Calculated properties

Cl/Si(111) (initially one Cl atop each surface Si) with 2.6 × 10¹⁴ cm⁻² of the Cl replaced by F, recoil ejection of SiF from the surface, kick along the outward normal to the group SiF as a whole, which has 3 Si-Si bonds to the surface and whose Si lies 2.06 Å below the highest atom, 1.15 nm² cell at 0 K, one trajectory after a recoil of 7.731 eV by r²SCAN molecular dynamics => Δz(SiF, t = 109.73 fs) 3.50 Å, Δz(SiF, t = 135.88 fs) 4.03 Å